Computed values

When BiSb3Te6 (Cm) (+2.4% biaxial strain in the (100) plane) is calculated with MACE-MPA-0+D3(BJ) (machine-learned potential), the energy relative to the unstrained structure is 5.401 meV/atom and the ⟨σ_∥⟩ (tension positive) is 1.093 GPa. When MgIr2O4 (Fd-3m) (+2% biaxial strain in the (001) plane) is calculated with PBEsol, the energy relative to the unstrained structure is 4.588 meV/atom and the ⟨σ_∥⟩ (tension positive) is 3.228 GPa. We ran Stillinger-Weber (force field) on CdHg3Te4 (P-4m2) ([100]–[001] shear strain: +3%) and found that its energy relative to the unstrained structure is 1.791 meV/atom and its stress in shear is 0.554 GPa. When Ga2TeSe (P-6m2) (+2% strain along the [11-20] axis, no transverse cell relaxation) is calculated with PBE+D3(BJ), the energy relative to the unstrained structure is 2.382 meV/atom and the applied uniaxial stress (σ > 0 for tension) is 1.467 GPa. When Ba2ZnN2 (I4/mmm) (-1% biaxial strain in the (100) plane) is calculated with MACE-MPA-0 (machine-learned potential), the energy relative to the unstrained structure is 1.588 meV/atom and the ⟨σ_∥⟩ (tension positive) is -1.124 GPa. We ran Stillinger-Weber (force field) on Cd6ZnS7 (I-4m2) (-2% biaxial strain in the (110) plane) and found that its energy relative to the unstrained structure is 7.437 meV/atom and its ⟨σ_∥⟩ (tension positive) is -2.571 GPa. When beta-NaS ((11-20) in-plane biaxial strain of -1.5%) is calculated with PET-MAD-S 1.6 (machine-learned potential), the energy relative to the unstrained structure is 1.664 meV/atom and the ⟨σ_∥⟩ (tension positive) is -0.851 GPa. When Ba2NbZrO6 (P4/mmm) (-4.5% biaxial strain in the (100) plane) is calculated with PBE (remark: doubtful: it includes the strain energy of another functional's geometry), the energy relative to the unstrained structure is 108.2 meV/atom. When Ca6SnGeO2 (P4/mmm) ((001) in-plane biaxial strain of -1.2%) is calculated with PBE+D3(BJ), the energy relative to the unstrained structure is 2.773 meV/atom and the ⟨σ_∥⟩ (tension positive) is -1.784 GPa. When Ge7Si5 (P3m1) ((10-10) in-plane biaxial strain of +3%) is calculated with r2SCAN, the energy relative to the unstrained structure is 21.94 meV/atom and the ⟨σ_∥⟩ (tension positive) is 5.248 GPa. We ran MACE-MPA-0 (machine-learned potential) on RuCoNiSi6 (P3m1) ((0001) in-plane biaxial strain of +2%) and found that its energy relative to the unstrained structure is 6.534 meV/atom and its ⟨σ_∥⟩ (tension positive) is 3.783 GPa. We ran PBEsol on In3GaTe4 (I422) ((001) in-plane biaxial strain of +1.5%) and found that its energy relative to the unstrained structure is 1.976 meV/atom and its ⟨σ_∥⟩ (tension positive) is 0.728 GPa. We ran rigid-ion Morse (force field) on cubic BaTiO3 (Pm-3m) (+1.5% strain along the [110] axis, no transverse cell relaxation) and found that its energy relative to the unstrained structure is 2.688 meV/atom and its applied uniaxial stress (σ > 0 for tension) is 4.403 GPa. When AlGaZnO4 (R3m) (+3% strain along the [11-20] axis, no transverse cell relaxation) is calculated with PET-OMat-S (machine-learned potential), the energy relative to the unstrained structure is 7.420 meV/atom and the applied uniaxial stress (σ > 0 for tension) is 7.220 GPa. We ran MACE-MPA-0 (machine-learned potential) on C2SiN4 (Cc) (+2.25% shear strain between [010] and [001]) and found that its energy relative to the unstrained structure is 1.134 meV/atom and its stress in shear is 2.094 GPa. When Y2GeSiO7 (C2/m) (-3% uniaxial strain parallel to [100]) is calculated with PET-OMAD-S (machine-learned potential), the energy relative to the unstrained structure is 3.984 meV/atom and the applied uniaxial stress (σ > 0 for tension) is -3.084 GPa. We ran GFN1-xTB (tight binding) on Sn3SiGe2 (Imm2) (-2% biaxial strain in the (001) plane) and found that its energy relative to the unstrained structure is 4.852 meV/atom and its ⟨σ_∥⟩ (tension positive) is -1.430 GPa. We ran vdW-DF-cx on NiGe2 (Cmce) ((001) in-plane biaxial strain of -1%) (remark: doubtful) and found that its energy relative to the unstrained structure is 2.713 meV/atom. We ran r2SCAN on HfZrO4 (P-4m2) (-1.2% biaxial strain in the (001) plane) and found that its energy relative to the unstrained structure is 6.500 meV/atom and its ⟨σ_∥⟩ (tension positive) is -7.553 GPa. When InAlN2 (P3m1) ((0001) in-plane biaxial strain of -3%) is calculated with PET-OMAD-S (machine-learned potential), the energy relative to the unstrained structure is 22.99 meV/atom and the ⟨σ_∥⟩ (tension positive) is -9.963 GPa. We ran LDA on Pb4SnS3Te2 (I4mm) (+2% strain along the [110] axis, no transverse cell relaxation) and found that its energy relative to the unstrained structure is 4.361 meV/atom and its applied uniaxial stress (σ > 0 for tension) is 2.459 GPa. We ran PET-OMat-S+D3(BJ) (machine-learned potential) on MgZnO2 (P3m1) ((0001) in-plane biaxial strain of +1%) and found that its energy relative to the unstrained structure is 1.298 meV/atom and its ⟨σ_∥⟩ (tension positive) is 1.721 GPa. When La2Ni2In (P4/mbm) (+4.5% shear strain between [110] and [001]) is calculated with MACE-MPA-0 (machine-learned potential), the energy relative to the unstrained structure is 5.007 meV/atom and the stress in shear is 1.567 GPa. We ran PBE on ScIn2GaO6 (R3) ((0001) in-plane biaxial strain of -1.5%) and found that its energy relative to the unstrained structure is 6.085 meV/atom and its ⟨σ_∥⟩ (tension positive) is -5.203 GPa. When GeSi11 (Cm) (+2.4% biaxial strain in the (001) plane) is calculated with Tersoff (force field), the energy relative to the unstrained structure is 11.80 meV/atom and the ⟨σ_∥⟩ (tension positive) is 3.805 GPa. When ZnTe (F-43m) (+0.5% biaxial strain in the (001) plane) is calculated with PET-OMat-S (machine-learned potential), the energy relative to the unstrained structure is 0.208 meV/atom and the ⟨σ_∥⟩ (tension positive) is 0.232 GPa. We ran SevenNet-0 (machine-learned potential) on L11 CoPt (R-3m) (-4.5% uniaxial strain along [0001], other dimensions held) and found that its energy relative to the unstrained structure is 28.31 meV/atom and its applied uniaxial stress (σ > 0 for tension) is -15.03 GPa. We ran PET-OMat-S (machine-learned potential) on a sheet of ScGe2SbSe5 (+3% biaxial strain in its plane) and found that its energy relative to the unstrained structure is 11.41 meV/atom and its average in-plane stress (tensile positive) is 3.773 N/m. We ran PBE on rhombohedral GeSe (R3m) ((0001) in-plane biaxial strain of -1%) and found that its energy relative to the unstrained structure is 1.424 meV/atom and its ⟨σ_∥⟩ (tension positive) is -0.953 GPa. When KLaSn2O6 (P4/mmm) ([110]–[001] shear strain: +4.5%) is calculated with PBEsol, the energy relative to the unstrained structure is 6.459 meV/atom and the stress in shear is 3.528 GPa. We ran LDA on Ni2OSI2 (Pmm2) ([010]–[001] shear strain: +1.2%) (remark: doubtful: it relaxed to a cell whose proportions differ from the given one's by over 8%) and found that its energy relative to the unstrained structure is 0.041 meV/atom and its stress in shear is 0.060 GPa. We ran PBEsol on a freestanding sheet of WMoS4 (uniaxial strain of +6% in the sheet plane, transverse to the shortest primitive vector) and found that its energy relative to the unstrained structure is 39.15 meV/atom and its uniaxial stress (tension positive) is 7.039 N/m.